With r²SCAN+rVV10, we obtain for the 2D heterostructure GeS/MgPSe<sub>3</sub> an E<sub>b</sub> of 14.5 meV/Å², an interlayer distance of 3.48 Å and an interface dipole potential step of 0.0872 eV.
Calculations on the 2D heterostructure PtTeSe/WTeSe with r²SCAN+rVV10 yield an E<sub>b</sub> of 16.4 meV/Å², an interlayer distance of 3.43 Å and an interface dipole potential step of 0.130 eV.
Calculations on the 2D heterostructure Bi<sub>2</sub>Te<sub>3</sub>/phosphorene with r²SCAN+rVV10 yield an E<sub>b</sub> of 16.7 meV/Å², an interlayer distance of 3.48 Å and an interface dipole potential step of -0.0457 eV.
With r²SCAN+rVV10, we obtain for the 2D heterostructure PbO/BiOI an E<sub>b</sub> of 10.0 meV/Å², an interlayer distance of 3.84 Å and an interface dipole potential step of -0.0403 eV.
Calculations on the 2D heterostructure CaFI/MgPSe<sub>3</sub> with r²SCAN+rVV10 yield an E<sub>b</sub> of 10.3 meV/Å², an interlayer distance of 3.76 Å and an interface dipole potential step of -0.0302 eV.
Calculations on the 2D heterostructure PtSSe/Mo<sub>0.75</sub>W<sub>0.25</sub>S<sub>2</sub> with r²SCAN+rVV10 yield an E<sub>b</sub> of 16.1 meV/Å², an interlayer distance of 3.44 Å and an interface dipole potential step of -0.0487 eV.
Calculations on the 2D heterostructure PtS<sub>2</sub>/PtTe<sub>2</sub> with r²SCAN+rVV10 yield an E<sub>b</sub> of 14.7 meV/Å², an interlayer distance of 3.56 Å and an interface dipole potential step of 0.193 eV.
With r²SCAN+rVV10, we obtain for the 2D heterostructure MgCl<sub>2</sub>/PtSe<sub>2</sub> an E<sub>b</sub> of 10.4 meV/Å², an interlayer distance of 3.43 Å and an interface dipole potential step of -0.158 eV.
With r²SCAN+rVV10, we obtain for the 2D heterostructure ZrSSe/WSeTe (remark: unreliable, as it has next to no gap) an E<sub>b</sub> of 16.3 meV/Å², an interlayer distance of 3.67 Å and an interface dipole potential step of 0.485 eV.
With r²SCAN+rVV10, we obtain for the 2D heterostructure PtSe<sub>2</sub>/Mo<sub>0.5</sub>W<sub>0.5</sub>S<sub>2</sub> an E<sub>b</sub> of 15.9 meV/Å², an interlayer distance of 3.41 Å and an interface dipole potential step of -0.0361 eV.
With r²SCAN+rVV10, we obtain for the 2D heterostructure BiBrTe/PtSe<sub>2</sub> an E<sub>b</sub> of 13.1 meV/Å², an interlayer distance of 3.55 Å and an interface dipole potential step of -0.116 eV.
With r²SCAN+rVV10, we obtain for the 2D heterostructure MoTeS/WSTe (remark: unreliable, as it has next to no gap) an E<sub>b</sub> of 18.9 meV/Å², an interlayer distance of 3.63 Å and an interface dipole potential step of 0.552 eV.
With r²SCAN+rVV10, we obtain for the 2D heterostructure CaI<sub>2</sub>/In2Se3-oct an E<sub>b</sub> of 9.43 meV/Å², an interlayer distance of 3.69 Å and an interface dipole potential step of -0.0965 eV.
With r²SCAN+rVV10, we obtain for the 2D heterostructure SnS/ZrNI an E<sub>b</sub> of 16.3 meV/Å², an interlayer distance of 3.59 Å and an interface dipole potential step of 0.122 eV.
With r²SCAN+rVV10, we obtain for the 2D heterostructure BiTeI/HfNBr an E<sub>b</sub> of 11.8 meV/Å², an interlayer distance of 3.62 Å and an interface dipole potential step of 0.0431 eV.
Calculations on the 2D heterostructure HfSeS/PtSTe with r²SCAN+rVV10 yield an E<sub>b</sub> of 14.3 meV/Å², an interlayer distance of 3.58 Å and an interface dipole potential step of 0.163 eV.
Calculations on the 2D heterostructure MoSSe/GeH with r²SCAN+rVV10 yield an E<sub>b</sub> of 10.0 meV/Å², an interlayer distance of 2.74 Å and an interface dipole potential step of 0.00192 eV.
Calculations on the 2D heterostructure ZrS<sub>2</sub>/Mo<sub>0.5</sub>W<sub>0.5</sub>Se<sub>2</sub> with r²SCAN+rVV10 yield an E<sub>b</sub> of 15.7 meV/Å², an interlayer distance of 3.41 Å and an interface dipole potential step of 0.114 eV.
Calculations on LaOI on BiTeBr with r²SCAN+rVV10 yield an E<sub>b</sub> of 9.31 meV/Å², an interlayer distance of 3.62 Å and an interface dipole potential step of -0.0223 eV.
With r²SCAN+rVV10, we obtain for the 2D heterostructure ZrS<sub>3</sub>/GaSe an E<sub>b</sub> of 14.2 meV/Å², an interlayer distance of 3.49 Å and an interface dipole potential step of -0.00345 eV.
Calculations on the 2D heterostructure BN/MoTe<sub>2</sub> with r²SCAN+rVV10 yield an E<sub>b</sub> of 16.3 meV/Å², an interlayer distance of 3.74 Å and an interface dipole potential step of -0.175 eV.
Calculations on Bi2Te3 on MoTe2 with r²SCAN+rVV10 (remark: unreliable, as it has next to no gap) yield an E<sub>b</sub> of 15.5 meV/Å², an interlayer distance of 3.74 Å and an interface dipole potential step of 0.0639 eV.
With r²SCAN+rVV10, we obtain for the 2D heterostructure WSSe/PtTeSe an E<sub>b</sub> of 16.2 meV/Å², an interlayer distance of 3.49 Å and an interface dipole potential step of -0.143 eV.
Calculations on the 2D heterostructure HfS<sub>2</sub>/Bi<sub>2</sub>Te<sub>2</sub>S with r²SCAN+rVV10 yield an E<sub>b</sub> of 13.8 meV/Å², an interlayer distance of 3.52 Å and an interface dipole potential step of 0.0934 eV.
With r²SCAN+rVV10, we obtain for the 2D heterostructure GeBi<sub>2</sub>Te<sub>4</sub>/HfNI an E<sub>b</sub> of 14.7 meV/Å², an interlayer distance of 3.78 Å and an interface dipole potential step of 0.108 eV.
Calculations on the 2D heterostructure ZrS<sub>2</sub>/MoSeS with r²SCAN+rVV10 yield an E<sub>b</sub> of 15.5 meV/Å², an interlayer distance of 3.34 Å and an interface dipole potential step of 0.0261 eV.
With r²SCAN+rVV10, we obtain for PtTeS on WSeS an E<sub>b</sub> of 16.4 meV/Å², an interlayer distance of 3.32 Å and an interface dipole potential step of 0.133 eV.
Calculations on the 2D heterostructure MgAl<sub>2</sub>Se<sub>4</sub>/BiITe with r²SCAN+rVV10 yield an E<sub>b</sub> of 11.1 meV/Å², an interlayer distance of 3.69 Å and an interface dipole potential step of -0.0737 eV.
Calculations on the 2D heterostructure WTeS/MoTeSe with r²SCAN+rVV10 yield an E<sub>b</sub> of 17.7 meV/Å², an interlayer distance of 3.42 Å and an interface dipole potential step of 0.0337 eV.
With r²SCAN+rVV10, we obtain for the 2D heterostructure SnSb<sub>2</sub>Te<sub>4</sub>/SnS<sub>2</sub> (remark: unreliable, as it has next to no gap) an E<sub>b</sub> of 13.8 meV/Å² and an interlayer distance of 3.48 Å.
With r²SCAN+rVV10, we obtain for the 2D heterostructure Bi<sub>2</sub>Se<sub>3</sub>/Mo<sub>0.25</sub>W<sub>0.75</sub>Se<sub>2</sub> (remark: unreliable, as it has next to no gap) an E<sub>b</sub> of 15.3 meV/Å² and an interlayer distance of 3.49 Å.
Calculations on the 2D heterostructure MoSeS/In2Se3-tet with r²SCAN+rVV10 yield an E<sub>b</sub> of 14.7 meV/Å², an interlayer distance of 3.41 Å and an interface dipole potential step of 0.0565 eV.